First-principles data

1. K₂CdSiO₄ (I4̄): MACE-MPA-0 (machine-learned potential) (remark: doubtful: it relaxed to a cell whose proportions differ from the given one's by over 8%) bulk modulus 54 GPa